Calculated properties

We ran harmonic transition-state theory on RPBE//rev-vdW-DF2 on the step from cyclo[C(CH₂CH)CH(O)CHCHCHCH]* and O* (initial state) to cyclo[C(CHCH)CH(O)CHCHCHCH]* and OH* (final state) on the Ru(10-11) facet and found that its log10(k_f/s⁻¹) at 200 °C, per site at unit coverages is -0.9, its log10(k_f/s⁻¹) at 300 °C, per site at unit coverages is 1.6, its log10(k_f/s⁻¹) at 400 °C, per site at unit coverages is 3.4 and its log10 of the site-normalized backward rate constant in s⁻¹ at unit coverages, 300 °C is 2.2.
We ran harmonic transition-state theory on r2SCAN+rVV10//rev-vdW-DF2 on the elementary step NH₃* → NH₂* + H* on NH-covered Mo(110) with 12.5 preadsorbed NH per nm² (1.12 nm² cell) (remark: the same calculation in rev-vdW-DF2 missed its lab check on clean surfaces' barriers) and found that its base-10 logarithm of the forward reaction rate constant in s⁻¹ at 200 °C is 3.5, its base-10 logarithm of the forward reaction rate constant in s⁻¹ at 300 °C is 5.2, its base-10 logarithm of the forward reaction rate constant in s⁻¹ at 400 °C is 6.3, its log10 of the site-normalized backward rate constant in s⁻¹ at unit coverages, 300 °C is 0.6 and its log10 of the reactive sticking probability at 300 °C, assuming no blocking by the layer is -5.7.
When the reaction CH3CH* → CH3* + CH* on Rh(111) is calculated with harmonic transition-state theory on optB88-vdW//rev-vdW-DF2 (remark: the same calculation in rev-vdW-DF2 missed its lab check on barriers), the base-10 logarithm of the forward reaction rate constant in s⁻¹ at 200 °C is 3.2, the base-10 logarithm of the forward reaction rate constant in s⁻¹ at 300 °C is 4.9, the base-10 logarithm of the forward reaction rate constant in s⁻¹ at 400 °C is 6.1 and the log10 of the site-normalized backward rate constant in s⁻¹ at unit coverages, 300 °C is 3.6.
We ran harmonic transition-state theory on r2SCAN+rVV10//rev-vdW-DF2 on the H-transfer step from adsorbed CH₂C(O)CHCHCHCH to the Ir(211) surface, CH₂C(O)CHCHCHCH* → CHCHCHCHC(CH)O* + H* (remark: the same calculation in rev-vdW-DF2 missed its lab check on barriers) and found that its base-10 logarithm of the forward reaction rate constant in s⁻¹ at 200 °C is 8.3, its base-10 logarithm of the forward reaction rate constant in s⁻¹ at 300 °C is 9.2, its base-10 logarithm of the forward reaction rate constant in s⁻¹ at 400 °C is 9.8 and its log10 of the site-normalized backward rate constant in s⁻¹ at unit coverages, 300 °C is 4.3.